First-principles data

According to r2SCAN, Li2HoIO6 (space group R-3) has an average volume per atom of 11.4 A^3/atom.

At the r2SCAN level, Y3Pd8Cu (space group R3m) shows a Vzz at the Cu nucleus of -1.50 ×10²¹ V/m², a Cu quadrupolar asymmetry parameter ηQ of 0.00, an unsigned quadrupole coupling constant (QCC) of Cu of 7.98 MHz and a highest NQR transition frequency for Cu of 3.99 MHz.

At the r2SCAN+rVV10 level, C12H10I3N2Sb (space group P-1) shows an elastic constant C11 of 44.7 GPa, an elastic constant C12 of 33.1 GPa, an elastic constant C13 of 6.9 GPa, an elastic constant C22 of 34.0 GPa, an elastic constant C23 of 7.3 GPa and an elastic constant C33 of 15.2 GPa.

At the r2SCAN+rVV10 level, RbSmCdSe3 (space group Cmcm) shows a formation energy per atom of -1.58 eV per atom.